Calculated properties

* Co (Fm-3m), kink in a close-packed, triangular-microfaceted step of type B bounding the (111) terrace, stepped and kinked (13 15 7) surface, not reconstructed, inter-kink distance = 8.6 Å, terrace width = 7.1 Å, at the Co site coordinated by 10 atoms within 2.94 Å: GGA-PBEsol outward displacement from the bulk position normal to the vicinal surface 0.01 Å, mean bond-length relaxation (d − d_bulk)/d_bulk -0.5 %, centre of the occupied d band (ε_d − E_F) -2.14 eV, on-site magnetic moment m 1.65 Bohr magnetons
* clean (010) surface of β-Ga2O3, B atom (in BCl2; bonded to 2 Cl, and to 2 O of the surface) of reacted BCl3 (split into BCl2 (on Ga and O) and Cl (on Ga)), coverage 0.73 × 10¹⁴ cm⁻²: PBEsol ΔSCF on r2SCAN+rVV10 geometries (remark: not checked against measurements; the surface is metastable, as it has a lower form; other products may be lower) B 1s core-level shift with respect to B bound to 3 Cl atoms in gaseous BCl3 -0.71 eV
* aqueous oxidation of the Si-H bond of SiH(NH2)2-H (a cluster model of hydrogen-rich nitride or polysilazane) by peracetic acid, stepwise oxidation mechanism, 3 additional explicit waters, etchant concentration 1 mol/L: LC-ωPBE-D3(BJ)/SMD//B3LYP-D4 (remark: this method missed its lab check; the change with temperature is unreliable; probably overstates the barrier, as another protonated group would leave first) decadic logarithm of the Eyring–Polanyi rate per bond in s⁻¹ at 80 °C with etchant at 1 mol dm⁻³ 1.6
* a-InGaZnO4 (low density, 5.24 g/cc), O atom (bonded to 2 In, 1 Ga and 1 Zn; 3.82 Å from the defect) at an O vacancy (charge +2; the missing O was bonded to 1 In, 1 Ga and 1 Zn; nearest metals Zn at 1.8 Å, In at 2.3 Å, Ga at 2.5 Å, Ga at 3.5 Å and In at 4.0 Å): HSE06 on r2SCAN geometries (remark: such values missed their lab check; a learned potential made the glass; includes a lasting rearrangement of the glass; the sign means little, as η is near 1) C_Q(¹⁷O) 2.02 MHz
* Al-on-Ga substitutional defect near the amorphous Al2O3/amorphous InGaZnO4 heterointerface, 0.4 Å deep in the a-InGaZnO4 layer measured from interface 1, bonded to 4 O: HSE (remark: one site in one model; shallow levels aren't counted) only stable charge state within the gap of amorphous InGaZnO4 0.00 e
* zinc-blende GaP (F-43m), Si on Ga's site next to Si on Ga's site, charge 0, Cs symmetry, atom: the defect's Si with the longer distance to its nearest P, with 4 P and 1 Si as neighbours: r²SCAN (remark: the structure may be metastable in r2SCAN) largest principal self-force constant with all other atoms frozen 16.1 eV/Å², self-force constant along the middle principal axis with the rest of the lattice frozen 15.7 eV/Å², minimum principal value of the onsite force-constant tensor Φ_ii (all other atoms clamped) 3.92 eV/Å²
* β-Si3N4(0001) with 6.0 NH2 and 6.0 NH per nm², band of the twist of CH2 bonded to two C (the higher in wavenumber of 2 such; one mode per cell) at the reacting site after the step Ru(chd)(CO)3 → Ru(chd)(CO)2* + CO (chd = 1,3-cyclohexadiene), 1.5 nm² cell: r2SCAN+rVV10 (remark: not checked against measurements; the product may have lower forms) IR intensity per cell with the field normal to the surface 0.0 km/mol
* amorphous indium gallium oxide with an atomic In:Ga ratio of 2:1, O atom (bonded to 3 In and 1 Ga; 2.57 Å from the defect) at an O vacancy with one H 2.8 Å away (charge -1; as H on metal; the missing O was bonded to 2 In and 2 Ga; the metals nearest to the vacant site are In at 1.8 Å, Ga at 1.9 Å, In at 2.2 Å, Ga at 2.5 Å and Ga at 3.6 Å): LAK on r2SCAN geometries (remark: such values missed their lab check; a learned potential made the glass; metals trap two of the electrons, and in HSE06 such forms are almost never as stable as charge +1; includes a lasting rearrangement of the glass) C_Q(¹⁷O) -2.87 MHz
* otherwise clean InP(111)A-(2×2), reaction C(CH3)3* → H* + CH2C(CH3)2(g) (β-hydride elimination; the group's β H atom goes to the In atom that bore the alkyl) at two bonded surface atoms (In-C(CH3)3 and bare P), 1.80 nm² supercell: r2SCAN+rVV10 (remark: the saddle covers only part of the step) ΔZPE‡ from the initial state of the path -0.19 eV
* O interstitial in amorphous In-Zn-O (In:Zn = 1:1), averaged over sites: HSE06 + transition-state theory with r2SCAN prefactors (remark: a learned potential made the glass; not checked against measurements; it may sooner change its charge at most sites; a lower hop is often missed) log10 of the lowest-barrier hop rate per second, charge -2, spare oxide ion moving on, at 100 °C 2.6, log10 of the lowest-barrier hop rate per second, charge -2, spare oxide ion moving on, at 250 °C 5.6, log10 of the lowest-barrier hop rate per second, charge -2, spare oxide ion moving on, at 400 °C 7.2
* isolated Fe adatom at the B-type step (triangular microfacet) on Cu(111): transition-state theory on RPBE with r2SCAN+rVV10's prefactor (remark: the same calculation in r2SCAN+rVV10 missed its lab check on barriers; the prefactor is assumed, and may be tenfold off; only a scale, as the barrier is under 3 kT) per-path rate constant for interlayer exchange down the step at 250 °C 1.5e+11 s⁻¹, per-path rate constant for interlayer exchange down the step at 400 °C 2.7e+11 s⁻¹
* silicon (100) (clean p(2×2) buckled-dimer starting surface, added chlorine coverage 10.2 nm⁻²), one impact of a neutral 35 eV Ar atom, straight down the normal, aimed 1.55 Å off the Cl atom sitting 0.7 Å below the top and 1.81 Å off the Cl atom sitting 1.9 Å below the top, slab at 0 K, depth measured downward from the host's highest atom, negative above: r2SCAN molecular dynamics (remark: one trajectory, not a mean) E_kin,slab(t = 690.3 fs) 5.99 eV
* the aqueous conversion of [CoBr2(H2O)4] (octahedral, quartet) to [CoBr2(H2O)2] (tetrahedral, quartet), balanced by liquid water: ωB97M-V/SMD//B3LYP-D4 with no outer waters (remark: not checked against measurements) standard ΔG at 25 °C 0.9 kJ mol⁻¹
* 4H-SiC(0001), with one H on each top Si atom, after replacing 9.2 H per nm² by Br, reaction H(surface) + 1/2 Br2(g) → Br(surface) + 1/2 H2(g), 0.98 nm² cell: RPBE//r2SCAN+rVV10 (remark: r2SCAN+rVV10 missed its lab check on metals; a rebuilt layer, which a real surface needn't reach; on the hexagonally stacked one of this polytype's two terraces) mean differential reaction energy over the range from zero to this coverage -0.29 eV
* aqueous-phase hydrolysis of the Al-P linkage by water in the Al(OH)2(H2O)-PH2 cluster representing AlP, microsolvated by 3 additional waters, hydrolysis in pure water: ωB97M-V/SMD//B3LYP-D4 (remark: this method missed its lab check; the metal has fewer neighbors than in many solids, so may react far more easily than its film; the metal may hold too few waters; ωB97M-V's barriers on metals are below measured ones) gas-phase electronic energy component of the Gibbs free energy of activation at 25 °C 121.2 kJ mol⁻¹, implicit-solvent correction to the activation free energy at 25 °C -72.6 kJ mol⁻¹, ΔZPE‡ at 25 °C -4.6 kJ mol⁻¹, thermal enthalpy correction to ΔG‡ (excluding ZPE) at 25 °C -2.0 kJ mol⁻¹, entropic component of the activation free energy (−TΔS, 25 °C) 5.5 kJ mol⁻¹
* (2×1) phase of H-covered Ge(001), reaction Si3H8(g) + H* → Si2H5* + SiH4(g) (exchange with a surface group; the molecule's Si atom gives one of its own H atoms to the leaving group, and takes the surface's) at a surface Sn atom next to Ge, 2.56 nm² supercell: r2SCAN+rVV10 lower bound on the TS imaginary frequency 112 cm-1
* otherwise clean GaAs(110), reaction CH3* + H* → CH4(g) (recombinative desorption) at two bonded surface atoms (Ga-CH3 and N-H), 1.35 nm² cell: r2SCAN+rVV10 (remark: this method missed its lab check on barriers) barrier height 2.02 eV, backward barrier from the adsorbed products 1.31 eV
* a-InGaZnO (In:Ga:Zn = 1:4:1), Ga atom (bonded to 5 O; 3.16 Å from the defect) at interstitial H (charge -1; as H on metal; nearest metals Ga at 1.6 Å, Zn at 2.4 Å, Ga at 2.8 Å, Zn at 2.9 Å and Ga at 3.0 Å): HSE06 on r2SCAN geometries (remark: such values missed their lab check; a learned potential made the glass; usually not the lowest form at this charge) nuclear quadrupole coupling constant C_Q of ⁷¹Ga -19.5 MHz
* HfSiO4 (I41/amd), N_O–Ti_Hf complex, charge 0, spin 1/2, about Cs symmetry, nucleus: N with 1 Si at 1.73 Å, 1 Ti at 2.06 Å and 1 Hf at 2.31 Å, part of the defect and with the most spin: r2SCAN on HSE06 geometries quadrupolar coupling constant C_Q for nitrogen-14 5.53 MHz, net spin within the atom's Voronoi cell 0.855 electrons
* gaseous FeH(CO)3, name: tricarbonylhydridoiron: G0W0@ωB97X-D3(BJ)//ωB97X-D3(BJ) (remark: not checked against measurements) ionization energy of occupied level 1, counted from the highest, degenerate levels grouped 7.9 eV, ionization energy of occupied level 2, counted from the highest, degenerate levels grouped 8.1 eV, ionization energy of occupied level 3, counted from the highest, degenerate levels grouped 8.5 eV, ionization energy of occupied level 4, counted from the highest, degenerate levels grouped 8.6 eV, ionization energy of occupied level 5, counted from the highest, degenerate levels grouped 8.9 eV, ionization energy of occupied level 6, counted from the highest, degenerate levels grouped 9.3 eV
* gaseous HF, name: hydrogen fluoride: binary-encounter-Bethe (BEB) theory on G0W0 levels//ωB97X-D3(BJ) (remark: this method missed its lab check) total electron-impact ionization cross section at the peak 1.74 Å²
* aqueous [Fe(C7H6N2)(H2O)5]³⁺ ion, octahedral, sextet, ligand bound by 1 ring N, protonated at ring N; ligand, in any protonation state: benzimidazole: B3LYP-D4/C-PCM with 12 explicit outer waters average Fe–N(ring) bond length 2.084 Å, average iron–water bond length 2.042 Å, total number of HBs donated to the outer solvating waters 10, no. of H-bonds accepted from outer H₂O 0.00
* gaseous Fe(acac)3, name: tris(acetylacetonato)iron: r2SCAN-D4//ωB97X-D3(BJ) (remark: not checked against measurements; an electronic state is unsure) ionisation energy (vertical) 7.23 eV
* clean Al(110) surface after addition of 6.7 Cl/nm², recoil ejection of Al from the surface, Al kicked along the outward surface normal, bonded to the surface by 7 Al-Al and 2 Al-Cl bonds, 2.08 Å beneath the topmost atom, 0.90 nm² supercell, T = 0 K: r2SCAN molecular dynamics (remark: this method missed its lab check on differences between elements' cohesive energies; it passes close to another atom; from the kinematics of one elastic head-on hit from behind, so not a sputtering threshold) minimum He ion energy needed to transfer the threshold recoil energy 17.8 eV, minimum Ne ion energy needed to transfer the threshold recoil energy 8.18 eV, minimum Ar ion energy needed to transfer the threshold recoil energy 8.32 eV, minimum Kr ion energy needed to transfer the threshold recoil energy 10.9 eV, minimum Xe ion energy needed to transfer the threshold recoil energy 14.2 eV, knock-on threshold (incident electron energy) 90.5 keV